Relaxed structures from a DFT study of SiH2(NHtBu)2 adsorbed on Si(110), with one H on each top Si atom

They can include metastable forms and reference structures, such as a clean host or a free molecule. Learned potentials proposed many of the starting structures, and made any amorphous part.

A slab (C8H54N2Si81), relaxed in r2SCAN+rVV10 with the first 32 atoms held:
145
Lattice="13.3149 0 0 -4.4383 12.5534 0 0 0 34" pbc="T T F"
H 2.933 2.634 5
H 9.59 2.634 5
H -0.713 2.858 5
H 5.944 2.858 5
H -1.506 5.772 5
H 5.152 5.772 5
H 1.506 5.997 5
H 8.163 5.997 5
H 0.713 8.911 5
H 7.371 8.911 5
H -2.933 9.135 5
H 3.725 9.135 5
H -3.725 12.049 5
H 2.933 12.049 5
H -0.713 12.273 5
H 5.944 12.273 5
Si 0 0 6.214
Si 6.657 0 6.214
Si 0 2.354 6.214
Si 6.657 2.354 6.214
Si 2.219 3.138 6.214
Si 8.877 3.138 6.214
Si 2.219 5.492 6.214
Si 8.877 5.492 6.214
Si -2.219 6.277 6.214
Si 4.438 6.277 6.214
Si -2.219 8.63 6.214
Si 4.438 8.63 6.214
Si 0 9.415 6.214
Si 6.657 9.415 6.214
Si 0 11.769 6.214
Si 6.657 11.769 6.214
Si 3.329 0 8.129
Si 9.985 0.002 8.124
Si 3.329 2.353 8.129
Si 9.986 2.355 8.129
Si -1.11 3.139 8.129
Si 5.547 3.139 8.129
Si -1.11 5.493 8.129
Si 5.548 5.492 8.127
Si 1.108 6.277 8.127
Si 7.766 6.277 8.128
Si 1.11 8.63 8.129
Si 7.768 8.63 8.128
Si -3.328 9.415 8.129
Si 3.328 9.416 8.126
Si -3.327 11.769 8.128
Si 3.328 11.769 8.128
Si 0.003 0.001 10.047
Si 6.655 0.002 10.046
Si 0.001 2.354 10.048
Si 6.656 2.356 10.049
Si 2.22 3.138 10.049
Si 8.875 3.142 10.047
Si 2.22 5.491 10.044
Si 8.874 5.495 10.049
Si 4.438 6.277 10.045
Si 11.093 6.278 10.048
Si -2.219 8.632 10.049
Si 4.44 8.63 10.041
Si 0 9.416 10.048
Si 6.659 9.415 10.046
Si -0.001 11.769 10.049
Si 6.661 11.768 10.035
Si 9.984 0.003 11.944
Si 3.33 2.352 11.97
Si 9.986 2.356 11.965
Si -1.11 3.14 11.967
Si 5.547 3.142 11.97
Si -1.111 5.494 11.967
Si 5.542 5.496 11.968
Si 1.109 6.277 11.961
Si 7.762 6.28 11.97
Si 1.112 8.63 11.966
Si 7.767 8.634 11.97
Si -3.327 9.416 11.971
Si 3.331 9.415 11.958
Si -3.326 11.769 11.968
Si 3.33 11.768 11.963
Si -1.104 12.551 11.975
Si 6.662 11.769 13.847
Si 6.661 0.005 13.879
Si 13.307 0.008 13.875
Si 6.667 2.349 13.878
Si 0.006 2.351 13.879
Si 2.211 3.145 13.878
Si 8.871 3.144 13.877
Si 2.217 5.489 13.875
Si 8.882 5.489 13.879
Si 4.422 6.285 13.88
Si 11.088 6.283 13.879
Si -2.207 8.627 13.881
Si 4.443 8.63 13.871
Si 0.002 9.415 13.883
Si 6.648 9.424 13.881
Si 0.018 11.759 13.885
H 5.924 12.31 15.031
H 2.923 2.645 15.095
H 9.584 2.639 15.092
H -0.708 2.852 15.094
H 5.955 2.851 15.093
H -1.515 5.776 15.093
H 5.144 5.767 15.08
H 1.483 5.99 15.076
H 8.169 5.99 15.095
H 0.718 8.905 15.094
H 7.365 8.928 15.095
H -2.921 9.132 15.095
H 3.718 9.161 15.065
H -3.742 12.051 15.091
H 2.945 12.061 15.091
H -0.694 12.265 15.098
H 2.872 7.549 16.731
H 5.008 11.234 16.666
H 7.513 11.343 16.71
H 5.331 8.263 16.902
H 2.741 10.205 16.94
H 10.551 0.843 17.235
H 3.323 5.903 17.205
H 5.738 6.609 17.383
C 3.032 6.887 17.585
N 5.005 10.964 17.641
C 5.425 7.587 17.755
H 7.507 9.964 17.814
C 7.447 11.052 17.761
H 2.08 6.784 18.112
Si 3.541 10.278 18.197
C 10.513 0.525 18.28
H 8.31 11.478 18.28
H 6.206 7.982 18.407
C 6.137 11.55 18.375
C 4.105 7.464 18.516
H 9.582 0.893 18.715
H 11.351 0.988 18.806
N 3.704 8.784 19.028
H 2.8 11.1 19.196
H 4.61 5.542 19.385
C 4.301 6.536 19.713
H 3.111 8.704 19.843
C 6.069 11.125 19.839
H 6.117 10.04 19.935
H 3.369 6.429 20.275
H 5.142 11.466 20.306
H 5.064 6.936 20.383
H 6.903 11.564 20.389

A slab (C8H54N2Si81), relaxed in r2SCAN+rVV10 with the first 32 atoms held:
145
Lattice="13.3149 0 0 -4.4383 12.5534 0 0 0 34" pbc="T T F"
H 2.933 2.634 5
H 9.59 2.634 5
H -0.713 2.858 5
H 5.944 2.858 5
H -1.506 5.772 5
H 5.152 5.772 5
H 1.506 5.997 5
H 8.163 5.997 5
H 0.713 8.911 5
H 7.371 8.911 5
H -2.933 9.135 5
H 3.725 9.135 5
H -3.725 12.049 5
H 2.933 12.049 5
H -0.713 12.273 5
H 5.944 12.273 5
Si 0 0 6.214
Si 6.657 0 6.214
Si 0 2.354 6.214
Si 6.657 2.354 6.214
Si 2.219 3.138 6.214
Si 8.877 3.138 6.214
Si 2.219 5.492 6.214
Si 8.877 5.492 6.214
Si -2.219 6.277 6.214
Si 4.438 6.277 6.214
Si -2.219 8.63 6.214
Si 4.438 8.63 6.214
Si 0 9.415 6.214
Si 6.657 9.415 6.214
Si 0 11.769 6.214
Si 6.657 11.769 6.214
Si 3.329 0 8.13
Si 9.985 0.001 8.126
Si 3.33 2.353 8.128
Si 9.988 2.354 8.127
Si -1.109 3.14 8.128
Si 5.548 3.139 8.129
Si -1.109 5.493 8.13
Si 5.549 5.491 8.128
Si 1.11 6.277 8.129
Si 7.768 6.277 8.129
Si 1.109 8.63 8.129
Si 7.769 8.629 8.126
Si -3.329 9.416 8.128
Si 3.327 9.416 8.124
Si -3.327 11.769 8.13
Si 3.328 11.769 8.128
Si 6.655 0.001 10.047
Si 0.004 2.354 10.045
Si 6.659 2.354 10.048
Si 2.223 3.137 10.05
Si 8.878 3.139 10.046
Si 2.221 5.491 10.048
Si 8.877 5.493 10.049
Si -2.219 6.28 10.049
Si 4.44 6.275 10.048
Si -2.221 8.634 10.05
Si 4.441 8.628 10.036
Si -0.002 9.416 10.047
Si 6.659 9.415 10.044
Si 6.662 11.768 10.039
Si 0.004 0 10.051
Si -0.003 11.77 10.052
Si 3.327 9.418 11.946
Si 3.335 2.352 11.971
Si 9.992 2.351 11.96
Si -1.106 3.14 11.962
Si 5.555 3.136 11.973
Si -1.108 5.493 11.967
Si 5.551 5.49 11.97
Si 1.111 6.277 11.967
Si 7.768 6.278 11.97
Si 1.11 8.63 11.964
Si 7.766 8.633 11.967
Si -3.33 9.419 11.972
Si -3.334 11.774 11.982
Si 3.333 11.771 11.961
Si -1.109 12.551 11.978
Si 5.553 12.551 11.954
Si 4.447 8.624 13.845
Si 6.664 0 13.879
Si 13.296 0.014 13.896
Si 6.677 2.344 13.883
Si 0.007 2.359 13.875
Si 2.215 3.144 13.877
Si 8.882 3.14 13.873
Si 2.227 5.488 13.879
Si 8.888 5.484 13.878
Si 4.432 6.282 13.878
Si 11.092 6.282 13.878
Si -2.21 8.626 13.88
Si -0.002 9.416 13.878
Si 6.65 9.422 13.879
Si 0.019 11.76 13.886
Si 6.653 11.767 13.874
H 3.703 9.141 15.034
H 2.924 2.641 15.094
H 9.609 2.638 15.078
H 5.968 2.847 15.099
H -0.701 2.89 15.078
H -1.511 5.777 15.093
H 5.147 5.794 15.097
H 1.516 5.993 15.095
H 8.175 5.981 15.095
H 0.711 8.899 15.087
H 7.353 8.902 15.091
H -2.919 9.13 15.096
H 2.95 12.048 15.087
H -3.743 12.064 15.109
H -0.69 12.263 15.103
H 5.892 12.281 15.052
H 4.944 10.084 16.621
H 11.551 1.107 16.73
H 2.477 9.996 16.704
H 7.253 11.033 16.9
H 9.091 0.46 16.993
H 3.837 7.878 17.113
H 11.183 2.751 17.266
H 8.752 2.113 17.526
C 11.456 1.749 17.609
N 4.997 10.267 17.614
C 2.557 10.223 17.77
C 9.051 1.118 17.864
H 2.518 11.307 17.887
H 12.433 1.805 18.095
C 3.897 8.146 18.171
Si 6.474 10.925 18.168
C 3.867 9.67 18.34
H 1.694 9.783 18.274
H 8.286 0.732 18.54
C 10.404 1.186 18.572
H 4.828 7.739 18.572
H 3.057 7.675 18.688
N 6.345 12.398 19.044
H 7.217 10.063 19.13
H 9.998 3.106 19.498
C 10.288 2.096 19.793
C 3.965 10.021 19.822
H 6.949 12.443 19.853
H 3.949 11.101 19.97
H 11.246 2.162 20.317
H 4.886 9.63 20.259
H 3.124 9.581 20.36
H 9.54 1.708 20.487

A slab (C8H54N2Si81), relaxed in r2SCAN+rVV10 with the first 32 atoms held:
145
Lattice="13.3149 0 0 -4.4383 12.5534 0 0 0 34" pbc="T T F"
H 2.933 2.634 5
H 9.59 2.634 5
H -0.713 2.858 5
H 5.944 2.858 5
H -1.506 5.772 5
H 5.152 5.772 5
H 1.506 5.997 5
H 8.163 5.997 5
H 0.713 8.911 5
H 7.371 8.911 5
H -2.933 9.135 5
H 3.725 9.135 5
H -3.725 12.049 5
H 2.933 12.049 5
H -0.713 12.273 5
H 5.944 12.273 5
Si 0 0 6.214
Si 6.657 0 6.214
Si 0 2.354 6.214
Si 6.657 2.354 6.214
Si 2.219 3.138 6.214
Si 8.877 3.138 6.214
Si 2.219 5.492 6.214
Si 8.877 5.492 6.214
Si -2.219 6.277 6.214
Si 4.438 6.277 6.214
Si -2.219 8.63 6.214
Si 4.438 8.63 6.214
Si 0 9.415 6.214
Si 6.657 9.415 6.214
Si 0 11.769 6.214
Si 6.657 11.769 6.214
Si 3.329 0.001 8.129
Si 9.984 0.001 8.125
Si 3.329 2.354 8.129
Si 9.987 2.354 8.129
Si -1.11 3.14 8.129
Si 5.548 3.138 8.13
Si -1.109 5.492 8.13
Si 5.548 5.491 8.129
Si 1.109 6.277 8.129
Si 7.767 6.276 8.129
Si 1.11 8.63 8.129
Si 7.767 8.629 8.127
Si -3.33 9.415 8.126
Si 3.328 9.415 8.127
Si -3.327 11.769 8.126
Si 3.329 11.768 8.128
Si 0 0.003 10.041
Si 6.658 0 10.047
Si 0 2.357 10.049
Si 6.659 2.353 10.049
Si 2.22 3.138 10.049
Si 8.877 3.139 10.049
Si 2.218 5.492 10.049
Si 8.876 5.492 10.049
Si 4.438 6.275 10.049
Si -2.219 8.629 10.041
Si 4.438 8.628 10.045
Si -0.001 9.415 10.047
Si 6.656 9.414 10.045
Si 0.001 11.769 10.048
Si 6.659 11.768 10.037
Si -2.219 6.275 10.05
Si 3.328 0 11.967
Si 3.33 2.353 11.97
Si 9.989 2.352 11.968
Si -1.107 3.136 11.974
Si 5.55 3.135 11.972
Si -1.112 5.492 11.975
Si 5.549 5.489 11.969
Si 1.108 6.276 11.97
Si 7.766 6.278 11.969
Si 1.11 8.63 11.967
Si 7.762 8.633 11.968
Si 3.329 9.414 11.963
Si 9.981 9.42 11.953
Si -3.331 11.773 11.959
Si 3.333 11.767 11.965
Si 5.553 12.551 11.954
Si 6.657 -0.001 13.878
Si 13.313 0 13.875
Si 0.009 2.344 13.887
Si 6.67 2.344 13.883
Si 2.213 3.142 13.881
Si 8.874 3.14 13.881
Si 2.227 5.486 13.879
Si 8.879 5.486 13.881
Si 4.432 6.28 13.878
Si 11.081 6.289 13.884
Si -2.214 8.634 13.857
Si 4.44 8.624 13.874
Si -0.007 9.422 13.876
Si 6.644 9.423 13.88
Si 0.01 11.765 13.878
Si 6.666 11.768 13.867
H 5.926 12.3 15.049
H 2.93 2.64 15.094
H 9.589 2.639 15.095
H -0.705 2.846 15.101
H 5.957 2.846 15.097
H -1.519 5.798 15.102
H 5.145 5.781 15.094
H 1.515 5.991 15.094
H 8.159 5.986 15.093
H 0.694 8.912 15.094
H 7.358 8.915 15.091
H 3.714 9.124 15.08
H -2.935 9.164 15.056
H -3.703 12.031 15.066
H 2.932 12.041 15.089
H -0.7 12.267 15.095
H 8.745 10.383 16.634
H 9.168 7.986 16.673
H 5.652 10.689 16.758
H 12.194 0.125 16.879
H 9.428 0.558 17.167
H -2.255 9.555 17.346
H 4.072 10.177 17.356
N 8.507 10.417 17.617
H 7.839 0.031 17.748
H 7.737 7.843 17.702
C 8.818 8.001 17.709
C 5.095 10.413 17.656
C 8.87 0.236 18.049
H 5.558 9.518 18.074
H 9.292 7.17 18.235
Si 7.902 11.925 18.159
C 9.159 9.337 18.372
C -2.635 9.539 18.37
C 5.087 11.551 18.674
H 8.859 1.063 18.764
H -2.379 10.49 18.842
H -2.127 8.735 18.909
H 13.257 0.115 19.071
N 6.464 11.85 19.091
H 3.262 10.893 19.65
H 7.565 9.2 19.838
C 8.647 9.336 19.809
C 4.298 11.119 19.91
H 6.485 12.419 19.927
H 8.882 10.275 20.315
H 9.12 8.527 20.369
H 4.749 10.233 20.358
H 4.29 11.916 20.658
